Relaxed structures from a DFT study of Au on Si's site next to interstitial Li in Si (Fd-3m)

They can include metastable forms, forms that only their symmetry keeps from distorting, and reference structures, such as a clean host or a free molecule. Many lattices were held, and may come from another functional. Learned potentials proposed many of the starting structures, and made any amorphous part.

A supercell with the defect (1 Au, 1 Li and 63 Si atoms, charge -2), relaxed in r2SCAN:
65
Lattice="10.8884 0 0 0 0 10.8885 0 -10.8885 0" pbc="T T T"
Si 0.683 -10.191 0.685
Si 6.129 -10.223 0.693
Si 3.396 -7.489 0.687
Si 8.864 -7.483 0.685
Si 0.677 -4.768 0.684
Li 3.354 -4.812 0.731
Si 6.114 -4.773 0.691
Si 3.394 -2.053 0.691
Si 8.83 -2.037 0.693
Si 4.765 -8.845 2.001
Si 7.486 -6.131 2.047
Si 10.209 -3.401 2.001
Si 2.035 -0.68 2.047
Si 10.203 -8.852 2.074
Au 1.965 -6.198 2.119
Si 4.796 -3.372 2.135
Si 7.496 -0.67 2.053
Si 3.397 -10.189 3.398
Si 8.843 -10.212 3.393
Si 6.105 -7.486 3.404
Si 3.398 -4.768 3.409
Si 8.866 -4.769 3.398
Si 0.681 -2.062 3.404
Si 6.163 -2.005 3.424
Si 0.631 -7.535 3.452
Si 2.009 -8.851 4.768
Si 7.491 -8.839 4.756
Si 10.204 -6.158 4.769
Si 4.766 -6.086 4.764
Si 2.081 -3.401 4.764
Si 7.497 -3.412 4.764
Si 4.754 -0.671 4.764
Si 10.216 -0.675 4.756
Si 0.691 -10.212 6.128
Si 6.122 -10.202 6.119
Si 3.398 -7.482 6.107
Si 8.842 -7.474 6.129
Si 0.684 -4.768 6.107
Si 6.13 -4.776 6.141
Si 3.39 -2.036 6.141
Si 8.853 -2.043 6.12
Si 4.755 -8.847 7.477
Si 10.215 -8.839 7.479
Si 2.036 -6.13 7.486
Si 7.498 -6.134 7.476
Si 4.76 -3.406 7.494
Si 10.208 -3.411 7.477
Si 2.031 -0.667 7.476
Si 7.487 -0.678 7.484
Si 3.392 -10.222 8.845
Si 8.852 -10.203 8.848
Si 6.163 -7.505 8.81
Si 8.832 -4.774 8.844
Si 0.663 -2.005 8.81
Si 0.679 -7.487 8.866
Si 3.394 -4.773 8.859
Si 6.12 -2.046 8.852
Si 2.08 -8.846 10.207
Si 7.495 -8.849 10.216
Si 4.795 -6.217 10.178
Si 10.208 -6.086 10.206
Si 1.951 -3.372 10.177
Si 7.478 -3.406 10.213
Si 4.76 -0.688 10.213
Si 10.207 -0.673 10.215

A supercell with the defect (1 Au, 1 Li and 63 Si atoms, charge -2), relaxed in HSE06:
65
Lattice="10.8884 0 0 0 0 10.8885 0 -10.8885 0" pbc="T T T"
Si 0.684 -10.188 0.682
Si 6.13 -10.223 0.692
Si 3.394 -7.493 0.688
Si 8.866 -7.48 0.682
Si 0.676 -4.772 0.689
Si 6.112 -4.772 0.69
Si 3.394 -2.055 0.691
Si 8.831 -2.036 0.692
Li 3.354 -4.831 0.752
Si 4.768 -8.845 2
Si 7.488 -6.129 2.045
Si 10.211 -3.399 2
Si 2.037 -0.678 2.045
Si 7.494 -0.672 2.049
Si 10.2 -8.853 2.071
Au 1.959 -6.208 2.128
Si 4.795 -3.372 2.135
Si 3.397 -10.187 3.397
Si 8.84 -10.213 3.39
Si 6.105 -7.484 3.402
Si 3.396 -4.769 3.411
Si 8.867 -4.768 3.397
Si 0.681 -2.06 3.402
Si 6.162 -2.005 3.424
Si 0.621 -7.544 3.46
Si 2.009 -8.853 4.77
Si 7.491 -8.837 4.754
Si 10.2 -6.156 4.771
Si 4.769 -6.083 4.762
Si 2.082 -3.397 4.762
Si 7.497 -3.411 4.763
Si 4.754 -0.669 4.763
Si 10.217 -0.673 4.754
Si 0.692 -10.215 6.132
Si 6.123 -10.201 6.118
Si 3.398 -7.48 6.104
Si 8.838 -7.473 6.132
Si 0.685 -4.766 6.105
Si 6.131 -4.774 6.141
Si 3.391 -2.035 6.141
Si 8.853 -2.042 6.118
Si 4.755 -8.845 7.475
Si 10.216 -8.838 7.478
Si 2.037 -6.128 7.484
Si 7.495 -6.13 7.48
Si 4.76 -3.406 7.493
Si 10.21 -3.409 7.476
Si 2.035 -0.671 7.479
Si 7.488 -0.677 7.482
Si 3.393 -10.222 8.843
Si 8.853 -10.202 8.847
Si 6.161 -7.504 8.811
Si 8.832 -4.772 8.843
Si 0.665 -2.008 8.813
Si 0.68 -7.485 8.864
Si 3.394 -4.774 8.861
Si 6.12 -2.045 8.851
Si 2.082 -8.844 10.202
Si 7.495 -8.847 10.215
Si 4.793 -6.217 10.179
Si 10.21 -6.083 10.202
Si 1.954 -3.376 10.181
Si 7.478 -3.405 10.212
Si 4.76 -0.688 10.212
Si 10.208 -0.672 10.215

A supercell with the defect (1 Au, 1 Li and 63 Si atoms, charge -2), relaxed in PBEsol:
65
Lattice="10.8884 0 0 0 0 10.8885 0 -10.8885 0" pbc="T T T"
Si 0.684 -10.194 0.685
Si 6.127 -10.224 0.692
Si 3.393 -7.477 0.688
Si 8.862 -7.482 0.685
Si 0.685 -4.769 0.683
Li 3.358 -4.806 0.726
Si 6.107 -4.774 0.69
Si 3.393 -2.06 0.692
Si 8.828 -2.037 0.692
Si 4.761 -8.844 1.999
Si 7.482 -6.13 2.048
Si 10.209 -3.403 1.998
Si 2.036 -0.685 2.049
Si 10.202 -8.853 2.07
Au 1.96 -6.199 2.124
Si 4.8 -3.368 2.137
Si 7.5 -0.663 2.057
Si 3.398 -10.19 3.397
Si 8.846 -10.209 3.396
Si 6.101 -7.487 3.405
Si 3.4 -4.769 3.4
Si 8.866 -4.769 3.397
Si 0.681 -2.068 3.405
Si 6.169 -2 3.427
Si 0.626 -7.541 3.455
Si 2.012 -8.851 4.768
Si 7.492 -8.838 4.756
Si 10.204 -6.156 4.768
Si 4.763 -6.083 4.766
Si 2.085 -3.406 4.765
Si 7.498 -3.414 4.764
Si 4.754 -0.671 4.764
Si 10.218 -0.676 4.755
Si 0.689 -10.209 6.126
Si 6.122 -10.202 6.118
Si 3.397 -7.481 6.109
Si 8.843 -7.476 6.128
Si 0.685 -4.77 6.108
Si 6.129 -4.774 6.143
Si 3.391 -2.038 6.144
Si 8.853 -2.043 6.119
Si 4.754 -8.848 7.476
Si 10.216 -8.838 7.478
Si 2.035 -6.131 7.492
Si 7.502 -6.136 7.473
Si 4.76 -3.406 7.497
Si 10.208 -3.413 7.475
Si 2.028 -0.661 7.472
Si 7.488 -0.677 7.483
Si 3.394 -10.224 8.847
Si 8.853 -10.203 8.848
Si 6.168 -7.511 8.804
Si 8.83 -4.771 8.846
Si 0.659 -2 8.803
Si 0.678 -7.49 8.872
Si 3.394 -4.773 8.864
Si 6.121 -2.046 8.851
Si 2.083 -8.847 10.212
Si 7.496 -8.85 10.217
Si 4.798 -6.219 10.174
Si 10.206 -6.084 10.209
Si 1.949 -3.368 10.172
Si 7.474 -3.406 10.214
Si 4.76 -0.693 10.214
Si 10.207 -0.673 10.216

A supercell with the defect (1 Au, 1 Li and 63 Si atoms, charge -2), relaxed in RPBE:
65
Lattice="10.8884 0 0 0 0 10.8885 0 -10.8885 0" pbc="T T T"
Si 0.685 -10.191 0.683
Si 6.129 -10.224 0.692
Si 3.4 -7.485 0.682
Si 8.864 -7.481 0.683
Si 0.679 -4.762 0.678
Li 3.351 -4.814 0.732
Si 6.109 -4.773 0.69
Si 3.394 -2.057 0.691
Si 8.829 -2.036 0.692
Si 4.765 -8.844 2
Si 7.484 -6.13 2.047
Si 10.209 -3.401 2
Si 2.036 -0.682 2.047
Si 10.199 -8.856 2.068
Au 1.947 -6.213 2.134
Si 4.8 -3.368 2.135
Si 7.499 -0.666 2.055
Si 3.399 -10.19 3.396
Si 8.843 -10.211 3.394
Si 6.104 -7.486 3.404
Si 3.403 -4.763 3.404
Si 8.866 -4.768 3.396
Si 0.681 -2.064 3.404
Si 6.168 -2.001 3.425
Si 0.61 -7.557 3.473
Si 2.014 -8.855 4.772
Si 7.491 -8.838 4.756
Si 10.199 -6.154 4.773
Si 4.765 -6.083 4.763
Si 2.083 -3.402 4.764
Si 7.497 -3.413 4.764
Si 4.754 -0.671 4.764
Si 10.217 -0.675 4.755
Si 0.691 -10.212 6.129
Si 6.123 -10.201 6.118
Si 3.399 -7.48 6.107
Si 8.84 -7.475 6.131
Si 0.686 -4.767 6.107
Si 6.129 -4.774 6.142
Si 3.392 -2.037 6.143
Si 8.853 -2.043 6.118
Si 4.755 -8.846 7.476
Si 10.215 -8.839 7.478
Si 2.036 -6.13 7.488
Si 7.5 -6.134 7.475
Si 4.76 -3.406 7.496
Si 10.209 -3.411 7.476
Si 2.031 -0.665 7.474
Si 7.488 -0.678 7.483
Si 3.394 -10.223 8.845
Si 8.853 -10.203 8.848
Si 6.167 -7.508 8.806
Si 8.831 -4.771 8.844
Si 0.662 -2.001 8.805
Si 0.679 -7.488 8.867
Si 3.394 -4.773 8.863
Si 6.121 -2.045 8.851
Si 2.082 -8.846 10.207
Si 7.496 -8.849 10.216
Si 4.799 -6.218 10.173
Si 10.208 -6.084 10.205
Si 1.951 -3.367 10.172
Si 7.476 -3.405 10.213
Si 4.761 -0.69 10.213
Si 10.207 -0.673 10.216
